First-principles data

compound	space group	functional	result
Fr2LiYbCl6	Fm-3m, no. 225	r²SCAN+rVV10	mean Bader charge on francium atoms 0.88 e; mean Bader charge on lithium atoms 0.92 e; mean Bader charge on ytterbium atoms 2.06 e; mean Bader charge on chlorine atoms -0.79 e
Ca3MgAg4	P4/mmm, no. 123	DFT-r2SCAN	mean Bader basin volume V_Bader of Ca 14.6 Å^3; mean Bader basin volume V_Bader of Mg 8.4 Å^3; mean Bader basin volume V_Bader of Ag 33.6 Å^3
MnNi12Sn3	P4/mmm	DFT-r2SCAN	J_s 0.41 T; spin polarization at E_F -50 %
Ag3P2S8	P-3m1	r²SCAN+rVV10	main component V_zz of the EFG tensor at Ag -0.70 ×10²¹ V/m²; asymmetry parameter of the electric field gradient at Ag 0.35; main component V_zz of the EFG tensor at P -2.53 ×10²¹ V/m²; asymmetry parameter of the electric field gradient at P 0.00